First-principles data

Q: What does r2SCAN meta-GGA give for the Ag-Zn compound Ag4Zn (Immm)?
A: The stiffness coefficient c11 is 154 GPa, the stiffness coefficient c12 is 91.6 GPa, the stiffness coefficient c13 is 71.5 GPa, the stiffness coefficient c22 is 117 GPa, the stiffness coefficient c23 is 104 GPa and the stiffness coefficient c33 is 139 GPa.

Q: What does r2SCAN+rVV10 give for La4As2SeS (Imma)?
A: The mean Bader charge on lanthanum atoms is 1.62 e, the mean Bader charge on arsenic atoms is -1.77 e, the mean Bader charge on selenium atoms is -1.45 e and the mean Bader charge on sulfur atoms is -1.50 e.

Q: What does r2SCAN+U give for copper zinc gold oxide (CuZnAuO4) (Imma)?
A: The shortest Cu–O distance is 1.84 Å, the shortest Zn–O distance is 1.94 Å and the shortest Au–O distance is 1.99 Å.

Q: What does r2SCAN meta-GGA give for the Ca-Mg compound CaMg8 (I4/mmm)?
A: The volume is 24.4 Å³/atom.

Q: What does r2SCAN meta-GGA give for calcium magnesium nitride (Ca8MgN4) (I4/m)?
A: The N local moment is 0.03 μB.

Q: What does r2SCAN meta-GGA give for CoRh2Se6 (C2/m)?
A: The formation energy is -0.43 eV atom⁻¹.

Task: estimate the r2SCAN meta-GGA result for Ag6AlSn (P4/mmm).
Answer: small-sphere absorption in water over the 400–700 nm range 23 μm²/μm³ and small-sphere absorption in water over the 700–1350 nm range 1.7 μm²/μm³

Task: estimate the r2SCAN+rVV10 result for VSbS4 (C2/m).
Answer: magnitude of CQ(Sb) 44.3 MHz and maximum antimony nuclear quadrupole resonance (NQR) frequency 12.5 MHz